crystal & case & method & remark & trap level E_t(+1/0) measured from E_V of the WS2 monolayer [eV] \\
\hline
S at the O site near the interface of a-HfO2 on ML WS2 & at a depth of 3.0 Å in amorphous HfO2 from interface 1, 3-fold coordinated by Hf & r²SCAN+rVV10 & one site in one model; one charge is only metastable; includes a wider rearrangement of the stack; the same calculation in HSE06 missed its lab check & -0.34 \\